First-principles data

Calculations on an O atom (bonded to 2 In and 1 Ga; 3.35 Å from the defect) at an O vacancy (charge +2; the missing O was bonded to 2 In and 1 Zn; nearest metals In at 1.9 Å, In at 2.3 Å, Zn at 2.4 Å, Ga at 3.4 Å and Ga at 3.5 Å) in a-InGaZnO₄ with LAK on r²SCAN geometries (remark: such values missed their lab check; a learned potential made the glass; includes a lasting rearrangement of the glass) yield a C_Q(¹⁷O) of 4.09 MHz.